DD-PBE0 on HSE06 geometries gives an Au-for-Zr substitution (Au$_{\mathrm{Zr}}$) in monoclinic ZrO$_2$ (P2$_1$/c) (charge 0, spin 1/2, about C1 symmetry, nucleus: Zr with 7 O at 2.06 to 2.25 Å, 4.77 Å from the atom with the most spin) (remark: this charge is never the stable one; the isotropic part is numerically unsure by about 3 MHz; the isotropic part lacks core polarization) a ⁹¹Zr Fermi contact term A$_{iso}$ of -2.77 MHz.
HSE06 gives a F-for-O substitution next to an Al-for-Hf substitution (F$_{\mathrm{O}}$–Al$_{\mathrm{Hf}}$) in HfZrO$_4$ (Pc) (polar orthorhombic phase, Hf and Zr in alternate (001) planes, charge -1, spin 1/2, on the O site with 2 Hf and 1 Zr at a mean 2.11 Å, about C1 symmetry, nucleus: Zr with 6 O at 2.05 to 2.25 Å and 1 F at 2.56 Å, with the most spin) (remark: hardly checked against measurements for such a metal; much of the isotropic part may be the PAW potential's error; the isotropic part is numerically unsure by about 3 MHz; the orbital term is left out, and may be large; the isotropic part lacks core polarization) a ⁹¹Zr Fermi contact term A$_{iso}$ of 49.4 MHz.